Computed values

- V₂Pt₂SSe₇ (P3m1): optB86b-vdW N(E) within ~0.4 eV of E_F 0.516 states/eV per atom, spin polarization near the Fermi level 67.33 %, max. atomic spin moment m_s 1.398 μB
- Mn₂AuIn (P4/mmm): DFT (LDA) N(E) within ~0.4 eV of E_F 0.655 states/eV per atom, max. atomic spin moment m_s 3.547 μB
- Hf₂CN (C2/m), R-3m site ordering: PW91 N(E) within ~0.4 eV of E_F 0.232 states/eV per atom
- Hf₂WVO₈ (C2/m), (001) plane strained biaxially by -2%: DFT-PBE N(E) within ~0.4 eV of E_F 0.428 states/eV per atom, spin polarization near the Fermi level 64.68 %, max. atomic spin moment m_s 2.061 μB, strain energy per atom 8.218 meV per atom, mean in-plane normal stress in the tension-positive convention -5.320 GPa
- Cu₂As₂O₇ (C2), (100) plane strained biaxially by +1%: DFT-PBE (remark: not the ground state) N(E) within ~0.4 eV of E_F 0.165 states/eV per atom, spin polarization near the Fermi level 0.59 %, max. atomic spin moment m_s 0.582 μB, strain energy per atom 1.010 meV per atom, mean in-plane normal stress in the tension-positive convention 1.181 GPa
- HfTi2NbSi8 (Pm): SCAN N(E) within ~0.4 eV of E_F 0.342 states/eV per atom
- TiMn₄Al₈ (I4/mmm): DFT-PBE N(E) within ~0.4 eV of E_F 0.742 states/eV per atom
- TaGeC₂ (P3m1), P3m1 chemical order, 38% hetero-pairs: DFT (LDA) N(E) within ~0.4 eV of E_F 0.289 states/eV per atom, E − E(P63mc ordering) -50.30 meV per atom